crystal  method  shortest interfacial Zr–Al bond, adsorbate Zr to surface Al [Å]  shortest bond between an Zr atom of the adsorbate and an Zr atom of the surface [Å]  shortest interfacial Cl–Al bond, adsorbate Cl to surface Al [Å]  longest zirconium-carbon bond length in the adsorbate [Å]  r_max(C–C), adsorbate-internal bonds [Å]  longest zirconium-chlorine bond length in the adsorbate [Å]
ZrCpCl3 adsorbed on Al-terminated D023-ZrAl3(110)  rev-vdW-DF2  3.10  3.35  2.27  2.60  1.43  2.71